Compound	System	Method	Remark	H–Cl distance between the reacting atoms in the transition state [Å]	Mo–N distance between the reacting atoms in the transition state [Å]	N–H distance between the reacting atoms in the transition state [Å]	Mo–Cl distance between the reacting atoms in the transition state [Å]
dehydrated amorphous SiO2 with 1.4 free OH groups per nm² and strained, exposed Si atoms	reaction [C6H5N]H* + MoCl5 → [C6H5N]MoCl4* + HCl at a full inhibitor layer of aniline (bound by aniline → C6H6N* + H*; 1.4 per nm²), 1.45 nm² periodic slab model	r²SCAN+rVV10	one patch of a glass that a learned potential made; the slab has a lower form	1.51	2.10	1.41	3.34